Calculated properties

r2SCAN meta-GGA run on MoCrC (P3m1), neutral V_Cr center, 27-atom simulation cell finished: average outward breathing displacement of the defect's nearest neighbours = -0.017 Å, displacement d_max of the most displaced host atom = 0.048 Å
r2SCAN meta-GGA run on Ti3Al2 (R-3m), neutral Ti vacancy (next to 6 Al and 8 Ti), 35-atom cell finished: average outward breathing displacement of the defect's nearest neighbours = -0.092 Å, displacement d_max of the most displaced host atom = 0.280 Å
r2SCAN meta-GGA run on Pb7SSe4Te2 (I4mm), neutral V_Se center (site 4 of 4), 28-atom simulation cell (remark: doubtful: the cell, or its vacuum, may be too small for this result) finished: average outward breathing displacement of the defect's nearest neighbours = -0.120 Å
r2SCAN meta-GGA run on LaZnAl (Imm2), neutral V_La center (site 2 of 2), 24-atom simulation cell finished: average outward breathing displacement of the defect's nearest neighbours = -0.037 Å, displacement d_max of the most displaced host atom = 0.161 Å
r2SCAN meta-GGA run on WPt (Amm2), neutral Pt_W center (next to 8 Pt and 4 W), 36-atom simulation cell finished: average outward breathing displacement of the defect's nearest neighbours = 0.015 Å, displacement d_max of the most displaced host atom = 0.053 Å
r2SCAN meta-GGA run on FeNi2S4 (I4_1/amd), neutral Fe_S center, 28-atom simulation cell (remark: doubtful) finished: average outward breathing displacement of the defect's nearest neighbours = 0.131 Å, displacement d_max of the most displaced host atom = 0.477 Å
r2SCAN meta-GGA run on Li2NiCuO4 (P2/m), neutral O vacancy (3-fold site), 32-atom cell finished: average outward breathing displacement of the defect's nearest neighbours = -0.043 Å, displacement d_max of the most displaced host atom = 0.231 Å
r2SCAN meta-GGA run on RbKPb2As2 (P3m1), neutral V_As center (site 1 of 2), 24-atom simulation cell finished: average outward breathing displacement of the defect's nearest neighbours = 0.481 Å, displacement d_max of the most displaced host atom = 0.520 Å
r2SCAN meta-GGA run on Sr2RuZnO6 (I4/m), neutral O vacancy (6-fold site), 40-atom cell finished: average outward breathing displacement of the defect's nearest neighbours = 0.128 Å, displacement d_max of the most displaced host atom = 0.232 Å
r2SCAN meta-GGA run on In3Al4As5Sb2 (Cm), neutral Al_Sb center (next to 3 Al and 1 In), 42-atom simulation cell finished: average outward breathing displacement of the defect's nearest neighbours = -0.080 Å, displacement d_max of the most displaced host atom = 0.105 Å
r2SCAN meta-GGA run on Cd7S2Te5 (R3m), neutral Te vacancy (site 4 of 5), 42-atom cell finished: average outward breathing displacement of the defect's nearest neighbours = -0.473 Å, displacement d_max of the most displaced host atom = 0.945 Å
r2SCAN meta-GGA run on In3Ga3AlSb7 (Cm), neutral Ga_Sb center (site 6 of 7), 42-atom simulation cell finished: average outward breathing displacement of the defect's nearest neighbours = -0.164 Å, displacement d_max of the most displaced host atom = 0.201 Å